* CH3CCHCCH adsorbed on Al-terminated Ni2Al3(10-11): RPBE//rev-vdW-DF2 (remark: the same calculation in rev-vdW-DF2 missed its lab check) formation energy (against CH4(g) and H2(g)) 5.97 eV
* SiI2CH3* on Si-terminated Mo5Si3(110): rev-vdW-DF2 (remark: this method missed its lab check; some starts fell apart, so it may be short-lived) formation energy (against CH4(g), SiH4(g), HI(g) and H2(g)) -2.59 eV
* interstitial O near the interface of amorphous La2O3 on amorphous SiO2, 2.7 Å into the amorphous La2O3 from interface 1, bonded to 2 La + 1 O at charge 0, bonded to 3 La + 1 Si at charge -2, Fermi level at the VBM of amorphous La2O3, against O2 molecules: HSE06 hybrid DFT (remark: one site in one model; includes a wider rearrangement of the stack; the defect moves or rebonds away from this site; not converged with the cell's size; not checked against measurements) formation energy (charge -2) 3.14 eV
* interstitial O at the interface between SiO2 and Si0.75Ge0.25(001) strained to the Si lattice, 2.4 Å into the amorphous SiO2 from interface 1, bonded to 2 Si at charge 0, bonded to 2 Si at charge -2, Fermi level at the VBM of Si0.75Ge0.25, against O2 molecules: HSE06 hybrid DFT (remark: one site in one model; its depth differs with its charge; not checked against measurements) formation energy (charge -2) 2.17 eV
* SiH3SiHSiH3 adsorbed on Si-terminated CoSi2(111) precovered with 2.7 Me-amd per nm², 1.49 nm² cell, Me-amd: N,N'-dimethylacetamidinate: optB88-vdW//rev-vdW-DF2 (remark: the same calculation in rev-vdW-DF2 missed its lab check on clean surfaces; the layer has a lower arrangement that the search missed) formation energy (against SiH4(g) and H2(g)) -0.38 eV
* CF2C(O)CHC(CF)O adsorbed on the Al/Cu-terminated (101) surface of θ-CuAl2: optB88-vdW//rev-vdW-DF2 (remark: the same calculation in rev-vdW-DF2 missed its lab check) formation energy (against H2O(g), CH4(g), HF(g) and H2(g)) 7.67 eV
* PO on the (100) surface of rhodium: rev-vdW-DF2 (remark: this method missed its lab check) formation energy (against H2O(g), PH3(g) and H2(g)) -2.75 eV
* Ti(CH3CH(CH3)O)3(CH3C(CH3)O) adsorbed on Si/Ti-terminated Ti5Si3(0001): optB88-vdW//rev-vdW-DF2 (remark: the same calculation in rev-vdW-DF2 missed its lab check; the program warned about an electronic state) formation energy (against Ti(s), CH4(g), H2O(g) and H2(g)) 0.66 eV
* SiH2Cl adsorbate on the Co/Si-terminated CoSi(100) surface carrying 1.9 C2H5C5H4 per nm², surface cell area 1.56 nm²: RPBE//rev-vdW-DF2 (remark: the same calculation in rev-vdW-DF2 missed its lab check on clean surfaces) formation energy (against SiH4(g), HCl(g) and H2(g)) -1.25 eV
* interstitial H defect in the near-interface region of a HfO2/SiO2/Si0.75Ge0.25(001) stack with the Si0.75Ge0.25 strained to match Si, 0.3 Å into the amorphous SiO2 from interface 4, the lower (001) face of Si0.75Ge0.25 against SiO2, bonded to 1 O at charge +1, bonded to 1 Si at charge -1, Fermi level at the VBM of Si0.75Ge0.25, against H2 molecules: HISS (remark: one site in one model; its rebonding leaves an atom further out short of a bond; not checked against measurements) formation energy (charge 0) 1.22 eV
* SiH3 adsorbed on Ru/Si-terminated CsCl-type RuSi(110) precovered with 6.2 CO per nm², surface cell area 0.97 nm²: rev-vdW-DF2 (remark: this method missed its lab check on clean surfaces) formation energy (against SiH4(g) and H2(g)) -1.03 eV, change in adsorption energy from the clean surface (positive if weaker) 0.31 eV
* Al(CH3)2Cl2 adsorbed on the ZrAl3(110) surface, D0₂₃ structure, Al-terminated: optB88-vdW//rev-vdW-DF2 (remark: the same calculation in rev-vdW-DF2 missed its lab check) formation energy (against Al(s), CH4(g), HCl(g) and H2(g)) -3.14 eV
* fluorine incorporated in place of oxygen in an amorphous oxide of In, Ga and Zn in the atomic ratio 10:1:1, replacing O that was bonded to In at 2.09, 2.15, 2.26 and 2.42 Å, Fermi energy at the conduction band edge, with respect to ½F2 and ½O2: HSE06 hybrid DFT (remark: a learned potential made the glass; not checked against measurements; one site in one model; the ion has left its site, so it's more like an interstitial near a neutral vacancy) formation energy (charge -1) 0.57 eV
* O vacancy near the interface of ZrO2/SiO2 on Si(001), 0.1 Å into the amorphous ZrO2 from interface 3, the second interface of SiO2 with ZrO2, at a site bonded to 1 Si + 2 Zr, Fermi level at the VBM of Si, against O2 molecules: HSE06 hybrid DFT (remark: one site in one model; not checked against measurements) formation energy (charge +1) 6.10 eV, formation energy (charge 0) 5.37 eV
* nitrogen on the oxygen site near the interface of SiO2 on polar-face GaN, 2.6 Å into the amorphous SiO2 from interface 2, the N face, (000-1), of GaN against SiO2, at a site bonded to 2 Si, Fermi level at the VBM of GaN, against N2 molecules and O2 molecules: HSE06 hybrid DFT (remark: one site in one model; includes a wider rearrangement of the stack; not checked against measurements) formation energy (charge +3) 2.65 eV
* interstitial oxygen near the interface between amorphous SiO2 and the underlying amorphous InGaZnO4, 4.7 Å into the amorphous InGaZnO4 from interface 1, bonded to 1 Ga + 1 In + 1 O at charge +2, bonded to 2 Ga + 2 In at charge -2, Fermi level at the VBM of amorphous InGaZnO4, against O2 molecules: HSE06 hybrid DFT (remark: one site in one model; the defect moves or rebonds away from this site; not checked against measurements) formation energy (charge 0) 1.07 eV
* atomic H coadsorbed with Cp on Ir(111) (Cp preadsorbed at 1.2 per nm²), surface cell area 1.61 nm²: r²SCAN+rVV10//rev-vdW-DF2 (remark: the same calculation in rev-vdW-DF2 missed its lab check on clean surfaces) formation energy (against H2(g)) -0.58 eV
* AlH(hfac)(ads) on Cu(111), hfac: hexafluoroacetylacetonate: rev-vdW-DF2 (remark: this method missed its lab check) formation energy (against Al(s), H2O(g), CH4(g), HF(g) and H2(g)) 7.32 eV
* Al(N,N'-dimethylacetamidinate)(C2H5) on Al-terminated NiAl(100), Me-amd: N,N'-dimethylacetamidinate: RPBE//rev-vdW-DF2 (remark: the same calculation in rev-vdW-DF2 missed its lab check) formation energy (against Al(s), CH4(g), NH3(g) and H2(g)) 4.70 eV
* an O vacancy in amorphous Sn-Zn oxide (Sn:Zn = 1:1), mean over 3 sites with 2 Sn + 2 Zn around the O site, Fermi level at the conduction band minimum, against ½O2: HSE06 hybrid DFT (remark: a learned potential made the glass; not checked against measurements) formation energy (charge +2) 2.82 eV
* near-interface H_i at the GaN(0001)/HfO2 interface, 3.9 Å deep in amorphous HfO2, from the Ga-face GaN(0001) interface (no. 1), bonded to 1 O (charge +1) or 3 Hf (charge -1), E_F at the GaN valence-band edge, referred to H2 molecules: HSE06 hybrid DFT (remark: one site in one model; includes a wider rearrangement of the stack; not checked against measurements) formation energy (charge +1) -4.62 eV
* interstitial O near the Al2O3/Ge(001) interface, 6.3 Å into the amorphous Al2O3 from interface 2, the lower (001) face of Ge against Al2O3, bonded to 1 Al + 1 O at charge 0, Fermi level at the VBM of Ge, against O2 molecules: HISS (remark: one site in one model; not checked against measurements) formation energy (charge 0) 1.67 eV
* interstitial O near the interface of Hf0.5Zr0.5O2/SiO2 on Si(001), 1.9 Å into the amorphous Hf0.5Zr0.5O2 from interface 3, the second interface of SiO2 with Hf0.5Zr0.5O2, bonded to 1 Hf + 1 O + 1 Zr at charge 0, bonded to 1 Hf + 1 Zr at charge -2, Fermi level at the VBM of Si, against O2 molecules: r2SCAN meta-GGA (remark: one site in one model; includes a wider rearrangement of the stack; the defect moves or rebonds away from this site; not converged with the cell's size; its depth differs with its charge; not checked against measurements) formation energy (charge -2) -2.96 eV
* SiH3SiHSiH3 on PF3-covered, Si-terminated NiSi2(111) (PF3 coverage 1.7 nm⁻²), surface cell area 1.15 nm²: RPBE//rev-vdW-DF2 (remark: the same calculation in rev-vdW-DF2 missed its lab check on clean surfaces; an adsorbed state may be short-lived) formation energy (against SiH4(g) and H2(g)) -0.10 eV, change in adsorption energy from the clean surface (positive if weaker) -0.08 eV
* interstitial H near the Al2O3/Si(001) interface, 1.0 Å into the amorphous Al2O3 from interface 2, the lower (001) face of Si against Al2O3, bonded to 1 O at charge +1, bonded to 1 Si at charge -1, Fermi level at the VBM of Si, against H2 molecules: r2SCAN meta-GGA (remark: one site in one model; its rebonding leaves an atom further out short of a bond; not checked against measurements) formation energy (charge 0) 1.47 eV
* interstitial H near the interface of SiO2 on the polar faces of Al0.25Ga0.75N, 3.6 Å into the amorphous SiO2 from interface 2, the N face, (000-1), of Al0.25Ga0.75N against SiO2, bonded to 1 O at charge +1, bonded to 1 Ga at charge -1, Fermi level at the VBM of Al0.25Ga0.75N, against H2 molecules: HSE06 hybrid DFT (remark: one site in one model; not checked against measurements) formation energy (charge +1) -3.14 eV
* C-for-Si substitution in the near-interface region of the SiO2/4H-SiC(11-20) stack, 4.8 Å into the amorphous SiO2 from interface 2, at a site bonded to 4 O, Fermi level at the VBM of 4H-SiC, against graphite and Si: r2SCAN meta-GGA (remark: one site in one model; not checked against measurements) formation energy (charge 0) 6.44 eV
* missing O atom near the interface of amorphous La2O3 with amorphous HfO2, 3.5 Å into a-La2O3 from interface 1, 4 La neighbors, E_F = E_VBM(a-La2O3), O2 molecule reference: HISS (remark: one site in one model; includes a wider rearrangement of the stack; not converged with the cell's size; not checked against measurements) formation energy (charge +1) 1.65 eV, formation energy (charge 0) 6.13 eV, formation energy (charge -1) 11.29 eV, formation energy (charge -2) 16.16 eV
* CH2CH2OH adsorbed on Ru(0001) precovered with 2.5 acac per nm², 1.59 nm² cell, acac: acetylacetonate: optB88-vdW//rev-vdW-DF2 (remark: the same calculation in rev-vdW-DF2 missed its lab check on clean surfaces) formation energy (against CH4(g), H2O(g) and H2(g)) 1.42 eV
* interstitial O at the interface between SiO2 and Si0.5Ge0.5(001) strained to the Si lattice, 8.6 Å into the Si0.5Ge0.5 from interface 1, bonded to 2 Si at charge 0, Fermi level at the VBM of Si0.5Ge0.5, against O2 molecules: r2SCAN meta-GGA (remark: one site in one model; not converged with the cell's size; not checked against measurements) formation energy (charge 0) -3.05 eV
* interstitial oxygen near the interface between amorphous Al2O3 and the underlying amorphous In3GaZn2O8, 2.8 Å into the amorphous In3GaZn2O8 from interface 1, bonded to 1 In + 1 O + 1 Zn at charge +2, bonded to 1 Al + 2 In + 1 Zn at charge -2, Fermi level at the VBM of amorphous In3GaZn2O8, against O2 molecules: HISS (remark: one site in one model; not converged with the cell's size; not checked against measurements) formation energy (charge +2) -1.59 eV, formation energy (charge 0) 0.54 eV
* O_i in the interface region of Al2O3 on As-terminated In0.5Ga0.5As(001), 0.2 Å into the In0.5Ga0.5As from interface 1, the upper As-terminated (001) face of In0.5Ga0.5As against Al2O3, bonded to 1 Al + 1 As at charge +2, bonded to 1 Al + 1 As at charge 0, Fermi level at the VBM of In0.5Ga0.5As, against O2 molecules: HSE06 hybrid DFT (remark: one site in one model; not checked against measurements) formation energy (charge +2) -2.35 eV